Computed values

polar orthorhombic Pca2₁ HfO₂ with Si on an Hf site paired with a vacant O site at the 180° domain wall on (010), with the tetragonal pattern reversed and the polar layers in register, which is locally Pbca, charge 0, defect at (0, 0, 0) and (0.25, -0.25, -0.25) of the non-polar parent's cell, 3-fold O site, one defect per 53 Å² of wall by HSE06 on r2SCAN+rVV10 geometries (remark: not checked against measurements; the defect partly reverses its neighbours) => binding energy to the wall (positive if they attract) -0.023 eV, size of its energy difference between the two domains 0.009 eV
amorphous MoO3 with 4.1 OH per nm² (a model of molybdenum's native oxide), reaction [C2H5O]* + Hf(NMe2)4 → NMe2* + [C2H5O]Hf(NMe2)3 (Hf(NMe2)4 = tetrakis(dimethylamido)hafnium) at a full inhibitor layer of ethanol (bound by EtOH + OH* → C2H5O* + H2O; 3.4 per nm²), 1.46 nm² cell, gas at 10 Pa by transition-state theory on rev-vdW-DF2//r2SCAN+rVV10 (remark: not checked against measurements; from a constrained structure, not a true saddle; one patch of a glass that a learned potential made; with estimated vibrations) => log10 of the net rate per site in s⁻¹, ignoring competing reactions (150 °C) 4.1, log10 of the net rate per site in s⁻¹, ignoring competing reactions (250 °C) 4.1, log10 of the net rate per site in s⁻¹, ignoring competing reactions (350 °C) 4.0
step with initial state cyclo[CCCHCHCHCH]* and final state CCHCHCHCHC* on Ru (0001) by r2SCAN+rVV10//rev-vdW-DF2 (remark: not checked against measurements) => reaction energy (each species adsorbed separately) -1.18 eV
gaseous BH(CO), name: carbonylhydridoboron by binary-encounter-Bethe (BEB) theory on Hartree-Fock orbitals with an ωB97M-V threshold (remark: not checked against measurements) => peak total electron-impact ionization cross section 5.01 Å², electron energy at the peak of the ionization cross section 80 eV
the gas-phase dissociation NOI → NO + I by ωB97M-V//ωB97X-D3(BJ) (remark: not checked against measurements) => bond dissociation energy at 0 K 0.42 eV
C14 Os₂Zr by DFT (r2SCAN) => lattice constant a 5.199 Å, lattice constant c 8.580 Å; vs experiment: a = 5.2, c = 8.53 Å (C14)
hexafluorobutadiene adsorbed on fluorinated α-Al2O3(0001), with 15.3 bridging F per nm², coverage 0.73 per nm², intact by HSE06-D3//r2SCAN+rVV10 (remark: not checked against measurements) => adsorption energy (negative if bound) -0.34 eV
β-N₄Si₃, lead at the silicon position (Pb_Si) by hybrid DFT (HSE06) (remark: a further charge may be stable) => highest stable charge 0.00 e, lowest stable charge -2 e
Si–Ge oxidation reaction between HO₂⁻ and the SiH(OH)₂–GeH₃ molecular cluster model of SiGe in aqueous solution, 3 further explicit waters, etchant at 1 mol/L, multistep oxidation by PBE0-D3(BJ)/SMD//B3LYP-D4 (remark: this method missed its lab check) => Gibbs energy of the reactant complex relative to the separated reactants (25 °C) -17.8 kJ/mol, Gibbs energy of the first transition state relative to the separated reactants (Si-O forms, 25 °C) 20.7 kJ/mol, Gibbs energy of the intermediate relative to the separated reactants (adduct, 25 °C) -1.0 kJ/mol, Gibbs energy of the second transition state relative to the separated reactants (Ge-O forms, Si-Ge breaks, O-O breaks and H transfer, 25 °C) 8.0 kJ/mol, Gibbs energy of the product complex relative to the separated reactants (25 °C) -467.8 kJ/mol
the reaction AlH(CH3)2Cl* + Ti(CH3)Cl2* → Ti(CH3)2Cl2* + AlH(CH3)Cl* on Al-terminated Al3Ti(110) by harmonic transition-state theory on r2SCAN+rVV10//rev-vdW-DF2 (remark: the same calculation in rev-vdW-DF2 missed its lab check on barriers; may include the slab's own magnetism) => log10 of the forward rate constant in s⁻¹ (200 °C, per site at unit coverages) 5.2, log10 of the forward rate constant in s⁻¹ (300 °C, per site at unit coverages) 6.4, log10 of the forward rate constant in s⁻¹ (400 °C, per site at unit coverages) 7.3
vacuum-separated HfO₂ (011) slab containing 8 cation layers and constructed from the monoclinic structure (space group P21/c), with 3 HF taken up on each face per 37 Å² cell by r2SCAN+rVV10 (remark: not checked against measurements; sensitive to the arrangement of H) => magnitude of the difference between its faces' vacuum levels 0.00 eV, change in ionisation energy from the bare film (from the bulk band edge, mean of both faces) 1.47 eV
formation of Nb(N(CH₃)₂)F₄ and SiH₃F from NbF₅ and SiH₃N(CH₃)₂ by gas-phase ligand exchange by ωB97M-V on a saddle from the learned potential OrbMol-v2 (remark: not checked against measurements; DFT didn't confirm this saddle) => transition-state electronic energy relative to the separated reactants (singlet path) -29.1 kJ/mol
Sr and Si co-doped wurtzite AlN (4.17% and 4.17% of cation sites, respectively), stress-free, one quasi-random Al44Sr2Si2N48 cell by r2SCAN+rVV10 => effective coordination number of Al 4.0, mean bond length of Al 1.895 Å, effective coordination number of Sr 4.0, mean bond length of Sr 2.334 Å, effective coordination number of Si 4.0, mean bond length of Si 1.776 Å
α-quartz O₂Si, sulfur-aluminum pair (S_O–Al_Si), charge +1, atom: O with 1 Si at 1.73 Å, 1 S at 1.79 Å and 1 Al at 1.87 Å, 1.2 Å from the defect by DFT (r2SCAN) => Bader charge of O (ground state) -1.38 e, change in the Bader charge of O (from the perfect crystal) 0.24 e
unpassivated GaN(101̄0) surface, etch step CH2F2(g) → CH2F (on 1 N) + F (on 1 Ga) (CH2F2 breaking its C-F bond), 0.99 nm² cell by HSE06-D3(BJ)//r2SCAN+rVV10 (remark: not checked against measurements) => adsorption energy before reaction (negative if bound) -0.58 eV, reaction energy (from the separated reactants to the product) -2.63 eV
second transition state in the aqueous oxidation of the Si-C bond of Si(OH)3-CH2SiH3 (a cluster model of SiC or SiCO) by H2O2, 3 further explicit waters, etchant at 1 mol/L, multistep oxidation; at this point: C-O forms, Si-C breaks, O-O breaks and H transfer by B3LYP-D4/C-PCM => Si-C distance (bond to the leaving group) 2.034 Å, magnitude of the imaginary frequency 504 cm-1